DFT results

compound, space group, case, theory, remark, result
Zr2HfO6, "P-3m1, #164", 5 GPa, DFT-PBE, without LO-TO splitting, top zone-centre optical mode 610 1/cm
PtNiCu2Al4, "Pmmm, #47", -, MACE-MPA-0 (machine-learned potential), doubtful: it relaxed to a cell whose proportions differ from the given one's by over 8%; without LO-TO splitting, top zone-centre optical mode 358 1/cm
barium iron tantalate (Ba2FeTaO6), "P4/mmm, #123", -1% (001) biaxial strain, DFT-PBE, not the ground state, a 3.998 Å; c lattice constant 8.604 Å; density ρ 7.336 g cm⁻³; mean distance to the closest neighbouring atom 2.156 Å; smallest first-neighbour distance of tantalum 1.988 Å; first-shell Ta bond distance (max.) 1.999 Å
PbGeCSe, "R3m, #160", 2 GPa, DFT (LDA), -, orientationally averaged effective hole mass (harmonic average) 0.401 mₑ
GaAlP2, R3m, -, r2SCAN+rVV10, -, cell volume per atom 20.2 Å^3/atom
K2CuSb, Cmcm, -2% biaxial strain in the (001) plane, DFT-r2SCAN, -, first-shell Sb bond distance (max.) 2.493 Å; lattice strain perpendicular to the (001) planes 1.951 %
PbSnO2, -, "sheet, +0.5% uniaxial strain in its plane, at right angles to a shortest lattice vector", DFT-PBE, -, electron affinity (EA) 2.20 eV
K3Sb2Cl9, P321, +3% biaxial strain in the (0001) plane, mBJ, -, calculated bandgap energy 3.14 eV
ordered Sc0.6Al0.2Ga0.2N, "Imm2, #44", +2.25% (010) biaxial strain, WC, -, calculated bandgap energy 0.74 eV
SrMgSe2, R-3m, +1.5% biaxial strain in the (0001) plane, GW (G0W0 from PBE), -, calculated lowest direct band-gap energy E_dir 3.389 eV
Li2CrF6, "P4_2/mnm, #136", -, DFT-PBEsol, -, a 4.572 Å; c lattice constant 8.826 Å; density ρ 3.239 g cm⁻³; mean distance to the closest neighbouring atom 1.863 Å; smallest first-neighbour distance of chromium 1.818 Å; first-shell Cr bond distance (max.) 1.837 Å
In2Ga3AlN6, "P3m1, #156", -0.8% (11-20) biaxial strain, PET-MAD-S 1.6 (machine-learned potential), -, E_strain 1.696 meV atom⁻¹; avg. in-plane stress (+ = tension) -2.703 GPa
SnSiS2Se2, -, sheet, DFT (LDA), doubtful, ionization potential (IP) 6.24 eV
MoNb2CN2, P-6m2, -, DFT-PBEsol, -, N(E) within ~0.2 eV of EF 0.311 states/eV per atom; direction-averaged Drude plasma frequency 2.964 eV; basal-plane Drude plasma energy ħω_p 3.513 eV; (ρλ)_avg over directions 19.71 10⁻¹⁶ Ω m²; product of resistivity and electron mean free path in the ab plane 13.98 10⁻¹⁶ Ω m²; out-of-plane (c-axis) ρλ product 109.6 10⁻¹⁶ Ω m²
Co5AgCu2, "Pm, #6", -, DFT-PBE, -, magnetization M 1.05 Bohr magnetons per atom
HfSTe, "P3m1, #156", under uniaxial strain of -2% in the [11-20] direction, PBE+D3(BJ), -, cell volume per atom 24.8 Å^3/atom